Calculated properties

formula, space group, case, functional, remark, result
oxidation of the Si–Ge linkage in the SiGe model compound Si(GeH3)3–GeH3 with AcOOH in H2O, -, "3 further explicit waters, etchant at 1 mol/L, one-step oxidation", PBE0-D3(BJ)/SMD//B3LYP-D4, this method missed its lab check; the change with temperature is unreliable; ωB97M-V's barriers for Ge and SiGe are far above those from measured etch rates, base-10 logarithm of the per-bond Eyring rate in s⁻¹ at 80 °C and an etchant concentration of 1 mol L⁻¹ -6.2
zinc-blende GaAs, -, "H incorporated on the As sublattice (HAs), neutral, H relaxed off the site, like an interstitial beside a vacancy, 1e20 defects/cm³", HSE06 (partly with r2SCAN force constants) + T-matrix and Boltzmann transport, "the same calculation in r2SCAN missed its lab check; from a small supercell, whose images affect the defect strongly; rough, as an atom is too loosely held to be harmonic", relative decrease in lattice thermal conductivity κL at room temperature 71 %; excess thermal resistivity at room temperature 53 m K/kW
gaseous In(OMe), -, name: methoxoindium, ωB97M-V//ωB97X-D3(BJ), -, energy of the optimised cation relative to the vertically ionised molecule -0.43 eV
the reaction NH3* + F* → NH2* + HF* on Si-terminated C54-TiSi2(111), -, -, RPBE//rev-vdW-DF2, -, "ETS − EIS, with the reactants adsorbed separately as the initial state 0.89 eV"
one NO molecule on free-standing monolayer h-BN with a triangular nine-atom hole (six B and three N) whose 9 rim atoms each carry one H, -, -, rev-vdW-DF2 on r2SCAN+rVV10 geometries, "r2SCAN+rVV10 missed its lab check on the few such cases measured; partly strain, at r2SCAN+rVV10's lattice constant", barrier to pass through the sheet from its deepest physisorption well 0.179 eV
a shorted capacitor of polar (Pca21) Hf0.5Zr0.5O2 (001) between W(110) electrodes, -, "8 cation planes thick, ordered alloy, bcc W strained to fit the film, abrupt single-domain model, polarization counted from cubic fluorite, with Ta in place of all the outermost cations and 1/2 O added for each outermost cation at its top interface", TASK on r2SCAN+rVV10 geometries, not checked against measurements, difference in electron barrier height averaged over both contacts (upward minus downward polarisation) -0.66 eV
"SiH2I2 adsorption on Ni-terminated δ-Ni2Si(100), axes ordered b < a < c", -, -, detailed balance with unit sticking on RPBE//rev-vdW-DF2, "the same calculation in rev-vdW-DF2 missed its lab check on binding energies; an adsorbate has partly split; some starts fell apart, so it may be short-lived", log10 of the desorption rate constant in s⁻¹ at 200 °C 3.7; log10 of the desorption rate constant in s⁻¹ at 300 °C 6.0; log10 of the desorption rate constant in s⁻¹ at 400 °C 7.7
interfacial Co in the Cu(111)/N-TiN(111) coincidence interface (N-terminated TiN), -, "substituting on the most compressed Cu site, one solute atom per 0.66 nm², matched at 4:3 surface cells, rotated by 30°, TiN strained by -2.4% and -2.4%", DFT (r2SCAN), "not checked against measurements; an idealized interface, with no sites tried inside the TiN", E_seg relative to a substitutional site in bulk Cu (negative if bound) 0.01 eV
amorphous In-Zn-O with In:Zn = 1:3, -, "O atom (bonded to 3 Zn; to 4 Zn without the defect; 3.32 Å from the defect) at an O vacancy (charge 0; the missing O was bonded to 2 In and 2 Zn; nearest metals In at 1.7 Å, Zn at 2.3 Å, In at 2.5 Å, Zn at 2.6 Å and Zn at 3.1 Å)", LAK on r2SCAN geometries, such values missed their lab check; a learned potential made the glass; it may ionize in a larger cell; includes a lasting rearrangement of the glass, ¹⁷O NMR quadrupolar coupling parameter C_Q 3.92 MHz
InCl3 + Si2H6 → In(SiH3)Cl2 + SiH3Cl silylation transition state in the gas phase, -, singlet path, ωB97X-D3(BJ), -, imaginary frequency magnitude 246 cm-1; additional inter-reactant In–Si bond distance 2.90 Å; bond order (Mayer) of the additional In···Si bonding interaction between the reactants 0.23; q_Hirshfeld (first reactant fragment) -0.18 e
amorphous InGaZnO4 (a-InGaZnO4), -, "Ga atom (neighbours O at 1.82, 1.90, 1.93 and 2.16 Å; H at 1.79 Å; nearest metal Zn at 2.99 Å; 1.79 Å from the defect) at an O vacancy holding one H (charge +1; as H on metal; the missing O was bonded to 1 In, 2 Ga and 1 Zn; nearest metals Ga at 1.9 Å, Zn at 2.1 Å, In at 2.3 Å, Ga at 2.5 Å and Ga at 2.9 Å)", HSE06 on r2SCAN geometries, such values missed their lab check; a learned potential made the glass, ⁷¹Ga quadrupole coupling C_Q (eQV_zz/h) 21.2 MHz; EFG tensor asymmetry 0.69
pristine iridium (111) substrate, -, "N atom (in H3NSi3; bonded to 3 Si, and to Ir of the surface) of reacted trisilylamine (split into H3NSi3 (on Ir) and 6 × H (on Ir)), coverage 0.98 per nm²", RPBE ΔSCF on r2SCAN+rVV10 geometries, "its lab check passed, but had no case like this; other products may be lower", N 1s XPS peak position on a Fermi-referenced binding-energy scale calibrated with one measured line 397.50 eV
2nd TS for Si-N cleavage with HF2⁻(aq) as the etching species and the Si(CH3)2(NH2)-NHSiH3 cluster standing in for SiCN, -, "3 further explicit waters, etchant at 1 mol/L, associative path; at this point: 2 H transfers", B3LYP-D4/C-PCM, -, length of the Si–N bond to the leaving group 1.856 Å; imaginary frequency magnitude 874 cm-1
amorphous 3:1:2 indium-gallium-zinc oxide, -, "O atom (of a hydroxyl; neighbours In at 2.11 Å (which has 5 O), In at 2.14 Å (6 O); H at 0.988 Å; 0.99 Å from the defect) at interstitial H (charge +1; as a hydroxyl; nearest metals In at 2.4 Å, In at 2.6 Å, In at 2.8 Å, In at 2.9 Å and In at 3.4 Å), 1 eV broadening, energy scale calibrated to ZnO's measured peak", LAK with a full core hole on r2SCAN geometries, such values missed their lab check; a learned potential made the glass, O K-edge XANES onset energy at σ = 0.25 Mb 533.26 eV; intensity-weighted mean energy of the O K-edge absorption (528–548 eV) 539.37 eV; position of the only O K-edge absorption peak 537.5 eV
rhombohedral NbLiO3, R3c, C incorporated on the Li sublattice (CLi), hybrid DFT (HSE06), this charge state isn't settled, "shortest C–O bond length, q = +3 1.29 Å; off-center displacement of C (charge state +3) 0.68 Å; shortest C–O bond length, q = +1 1.40 Å; off-center displacement of C (charge state +1) 2.00 Å"
gas-phase dissociative electron attachment e⁻ + InMe(NEtMe) → InMe⁻ + NEtMe, -, -, CCSD(T)//ωB97X-D3(BJ), not checked against measurements, thermochemical threshold at 0 K 0.94 eV
β-Si3N4, -, "Ge incorporated on the Si sublattice next to C incorporated on the N sublattice (GeSi–CN), charge 0, spin 1/2, on the N site with 3 Si at a mean 1.73 Å, about Cs symmetry, nucleus: N with 3 Si at 1.74 to 1.75 Å, 2.84 Å from the atom with the most spin, mean of 2 alike", hybrid DFT (HSE06), -, ¹⁴N principal hyperfine coupling constant (smallest in magnitude) 4.01 MHz; ¹⁴N HFC principal value Aii (second largest in magnitude) 4.02 MHz; largest-magnitude principal value of the ¹⁴N hyperfine tensor 14.6 MHz; core-polarization contribution to the ¹⁴N isotropic hyperfine coupling constant -3.31 MHz
cubic YAl2, Fd-3m, r2SCAN structure, r2SCAN with spin–orbit coupling, -, areal ballistic conductance for transport normal to the (001) plane 0.420 ×10¹⁵ S/m²; areal ballistic conductance for transport normal to the (110) plane 0.429 ×10¹⁵ S/m²; areal ballistic conductance for transport normal to the (111) plane 0.424 ×10¹⁵ S/m²
tetragonal (P42/nmc) Hf0.5Zr0.5O2:Dy with Dy at a cation-site fraction of 6.25% and compensating V_O at an O-site fraction of 1.56%, -, "stress-free, one quasi-random Hf15Zr15Dy2O63 cell", DFT-PBEsol, not checked against measurements, shortest pseudocubic lattice parameter 5.074 Å; intermediate pseudocubic lattice parameter 5.084 Å; longest edge of the pseudocubic cell 5.153 Å
gas-phase reaction SeBr → Se + Br, -, -, a collision-limit estimate on PBE0-D3(BJ), not checked against measurements, upper-limit estimate of log10(k∞ / s⁻¹) at T = 200 °C -11.3; upper-limit estimate of log10(k∞ / s⁻¹) at T = 300 °C -6.7; upper-limit estimate of log10(k∞ / s⁻¹) at T = 400 °C -3.5
reaction Ru(EtCp)(dmpd)* → Ru(CH3C(CH)CHC(CH2)CH3)(EtCp)* + H* on Ru(0001) precovered with 1.3 dmpd per nm², -, "1.59 nm² cell, dmpd: 2,4-dimethylpentadienyl", RPBE//rev-vdW-DF2, "the reactant is unbound in this method, so this means little", "intrinsic activation energy of the surface step, from the adsorbed reactant 1.77 eV"
oxygen vacancy in amorphous indium–gallium–zinc oxide (In:Ga:Zn atomic ratio 1:1:4), -, -, HSE06 + transition-state theory with r2SCAN prefactors, a learned potential made the glass; not checked against measurements, "σEa of the defect diffusion coefficient over samples, charge +2, 100 to 400 °C 0.14 eV"
amorphous 1:2:1 indium-gallium-zinc oxide, -, "O atom (neighbours Ga at 1.82 Å (which has 3 O), Ga at 1.91 Å (5 O), Zn at 1.94 Å (4 O); 3.12 Å from the defect) at an O vacancy (charge +1; the missing O was bonded to 1 In, 1 Ga and 1 Zn; nearest metals Ga at 1.9 Å, Zn at 2.3 Å, In at 2.5 Å, Ga at 3.2 Å and Zn at 3.2 Å)", HSE06 on r2SCAN geometries, not checked against measurements; a learned potential made the glass; this form is never the stable one in HSE06, one-third of the trace of the ¹⁷O hyperfine tensor -66.1 MHz; ¹⁷O hyperfine coupling Axx (smallest-magnitude principal value) -57.8 MHz; oxygen-17 principal hyperfine parameter A of intermediate magnitude -58.2 MHz; principal ¹⁷O HFCC (largest in magnitude) -82.4 MHz
diamond-cubic Ge, Fd-3m, "single vacancy (VGe), net spin 0 μB at charge 0 and 1 μB at charge -1", HISS, "the spin is unsure; from an extrapolated curve; such barriers missed their lab check, and real ones can be far lower", "classical barrier to electron trapping by the defect in charge state 0, from configuration-coordinate curves 0.83 eV"
bare GaN(10-10), -, "Cl atom (in Cl3Hf; bonded to Hf, and to Ga of the surface; one of 2 alike) of the adsorbed product of the step HfCl4 → HfCl3* + Cl*, coverage 1.01 per nm²", r2SCAN ΔSCF on r2SCAN+rVV10 geometries, not checked against measurements; the product may have lower forms, Cl 2p3/2 binding energy shift relative to Cl bonded to Hf in gas-phase HfCl4 -1.81 eV; initial-state contribution to the chlorine 2p3/2 chemical shift from chlorine bonded to hafnium in HfCl4 vapour -0.23 eV; screening term in ΔEB(Cl 2p3/2) relative to Hf-bound Cl in HfCl4(g) -1.58 eV
amorphous 3:1:1 indium-gallium-zinc oxide, -, "In atom (neighbours O at 2.13, 2.14, 2.15, 2.18, 2.31 and 2.31 Å; nearest metal In at 3.19 Å; 4.79 Å from the defect) at an O vacancy (charge +1; the missing O was bonded to 4 In; nearest metals In at 1.9 Å, In at 2.1 Å, In at 2.3 Å, In at 2.8 Å and Zn at 3.8 Å)", DFT (r2SCAN), a learned potential made the glass; the structure isn't a minimum in HSE06; this form is never the stable one in HSE06, Ns↑ − Ns↓ in the atom's PAW sphere 0.002 electrons; p-electron spin moment of the atom within its PAW sphere 0.001 electrons; d-orbital spin population in the atom's PAW sphere 0.001 electrons
isolated neutral Ag–La diatomic system, -, "lowest electronic state found, relative to the separate atoms", scalar-relativistic ωB97M-V, not checked against measurements, energy relative to the separated atoms at R = 0.35 Å 9567.6 eV; energy relative to the separated atoms at R = 0.4 Å 6668.4 eV; energy relative to the separated atoms at R = 0.45 Å 4797.9 eV; energy relative to the separated atoms at R = 0.5 Å 3529.9 eV; energy relative to the separated atoms at R = 0.6 Å 1961.7 eV; energy relative to the separated atoms at R = 0.7 Å 1142.5 eV
the reaction Al(C2H5)F* → Al(C2H5)* + F* on Al/Rh-terminated RhAl(110), -, -, RPBE//rev-vdW-DF2, this method puts whole depositions too far uphill, "energy change of the surface reaction, each species adsorbed on its own 0.57 eV"
an O vacancy in a stack of monoclinic HfO2(010) between Mo(110) electrodes with 5.6 more O per nm², -, "4.4 Å from the electrode's outer plane at interface 1, in the monoclinic HfO2, at a site bonded to 4 Hf, 9.4×10¹³ per cm²", LAK, one site in one model, change in the electrode's Bader electron count caused by the defect 0.01
aqueous cleavage of the Ti-N bond of Ti(OH)3-NHTi(OH)3 (a cluster model of the oxidised surface of a nitride of Ti) by oxalic acid, -, "3 further explicit waters, etchant at 1 mol/L, a path on which the metal first binds the new group", ωB97M-V/SMD//B3LYP-D4, "this method missed its lab check; no saddle was found, so a constrained structure stands in for it; includes the metal's uptake of water; the metal may hold too few waters; forms with a further bridge, which can be much lower, were left out", ΔG(separated reactants → Ti-N cleavage TS3) at 25 °C -18.9 kJ/mol
Si(111) with one H on each top Si atom, -, "etch step (*Si)GeBr3 + H(g) → *Si• + GeHBr3(g) (H• breaking the last Ge-Si back bond, from the Ge side), 1.15 nm² cell", rev-vdW-DF2//r2SCAN+rVV10, r2SCAN+rVV10 missed its lab check on barriers; its electronic state is in doubt; semilocal DFT tends to lower or remove radicals' barriers; the saddle covers only a later part of the step; the saddle covers only part of the step, "activation energy of the reverse reaction, measured from the adsorbed products 0.54 eV"
gas-phase dissociative electron attachment e⁻ + AsH2(OMe) → AsH(OMe)⁻ + H, -, -, PBE0-D3(BJ)//ωB97X-D3(BJ), not checked against measurements, thermochemical threshold at 0 K 1.90 eV